{"compound": "Ga2PdIrLa", "space_group": "P4/nmm, No. 129", "method": "r2SCAN meta-GGA", "nearest-neighbour bond length d(Ir–Ga) [Å]": 2.46, "nearest-neighbour bond length d(Pd–Ga) [Å]": 2.53, "nearest-neighbour bond length d(La–Ga) [Å]": 3.30}
{"compound": "TiYAs", "space_group": "I4/mmm, No. 139", "method": "r2SCAN meta-GGA", "nearest-neighbour bond length d(Ti–As) [Å]": 2.77, "nearest-neighbour bond length d(Y–As) [Å]": 2.93}